DFT results

Crystal, System, Functional, Remark, Bond distance R(O–Si) [Å], O–W bond length to the adsorbate [Å]
"hydroxylated α-cristobalite SiO₂(101) (single silanols, 4.9 OH/nm²)", "surface O atom (bonded to Si, and to W of the adsorbate; 0.1 Å above the adsorbate-free surface's top heavy atom) beside the adsorbed product of the step O-WF5* + H2O2 → O-WF4(OOH)* + HF (earlier: WF6 binds at O-H and loses F as HF), coverage 0.61 per nm²", r²SCAN+rVV10, the product may have lower forms, 1.64, 1.84